formula, symmetry, case, method, incompressibility [GPa]
NaIrS₂, "P3̄m1, trigonal", -, PBEsol, 78
Ca₃AsBrCl₂, "P4/mmm, tetragonal", -, BLYP, 35
Mo₃Pt₂NiSi₃, "P3m1, trigonal", -, r2SCAN, 188
Ti2InSi, P4/mmm, on the lattice of Ti2InGa, r2SCAN, 102
Fe₅Ga, "Cmmm, orthorhombic", -, MACE-MPA-0 (machine-learned potential), 174
MgCoZn₄O₆, "P3, trigonal", -, SevenNet-l3i5 (machine-learned potential), 118
BeZn₃Se₄, "I4̄2m, tetragonal", -, r2SCAN, 70
AlSe₂, "P1, triclinic", using the GaSe₂ cell parameters, HSE06, 17
MgIn2S3, P-3m1, on the lattice of MgY2S3, PBEsol, 84
Rh₆PdCu, "C2, monoclinic", -, PET-OMAD-S (machine-learned potential), 254
Ru₃Ge, "P6₃/mmc, hexagonal", -, MACE-MPA-0 (machine-learned potential), 273
Ti₈Ru₃Cu₅, "P4mm, tetragonal", -, r2SCAN, 157
Hf2Ru3Ni4, C2/m, -, PET-OMat-S (machine-learned potential), 203
CuHgAlTe₃, "Cm, monoclinic", -, MACE-MPA-0 (machine-learned potential), 43
Pd2Ni13, P-1, -, PET-OMat-S (machine-learned potential), 198
Al8Pb, I4/mmm, on the lattice of Al8Ge, HSE06, 104
Gd₆UO₁₂, "R3̄, rhombohedral", -, MACE-MPA-0 (machine-learned potential), 133
Sb₄S₃Te₃, "Cm, monoclinic", -, PET-OMat-S+D3(BJ) (machine-learned potential), 29
Sr₂Ti₂O₅, "P4/mmm, tetragonal", -, r2SCAN, 144
ThSnTe3, P21/m, -, r2SCAN, 33
Mg₃Zn₃S₂Se₄, "P3m1, trigonal", -, PET-MAD-S 1.6 (machine-learned potential), 57
YScTl₂Te₄, "P2/m, monoclinic", -, HSE06, 34
InGeTe₃, "P2₁/m, monoclinic", -, PET-OMat-S (machine-learned potential), 22
La₃Sb₂Te, "P3̄m1, trigonal", -, r2SCAN, 56
Ru₅Mo₃, "P4/mmm, tetragonal", using the W₅Mo₃ cell parameters, HSE06, 179
VFeIr₂, "Pmmm, orthorhombic", -, PBEsol, 268
In₃Ga₂N₂Sb₃, "C2, monoclinic", -, PET-MAD-S 1.6 (machine-learned potential), 68
La2GaTe, Cmcm, -, HSE06, 56
AgSnCl₃, "P1, triclinic", -, PBEsol, 13
Ta₇Au₆, "R3̄m, rhombohedral", -, EAM (force field), 182
Ti₂CrIr₂NiGa₂, "P4̄m2, tetragonal", -, PET-OMat-S (machine-learned potential), 190
CaPb₂S₃, "P3̄m1, trigonal", using the CaSn₂S₃ cell parameters, HSE06, 70